Formula	Case	Functional	Remark	q<sub>Bader</sub> of the reacting Cu atom at the transition state [e]	q<sub>Bader</sub> of the reacting Ru atom at the transition state [e]	q<sub>Bader</sub> of the reacting C atom at the transition state [e]
clean Cu(111)	reaction Ru(tmm)(CO)3 → Ru(tmm)(CO)2* + CO* (Ru(tmm)(CO)3 = tricarbonyl(trimethylenemethane)ruthenium) at a full inhibitor layer of trichloro(propyl)silane (bound by Si(nPr)Cl3 → SiC3H7Cl2* + Cl*; 2.0 per nm²), 1.48 nm² cell	r2SCAN+rVV10	a spectator ligand has slipped on or left its metal; the inhibitors move aside, over an unknown barrier	0.15	0.73	0.70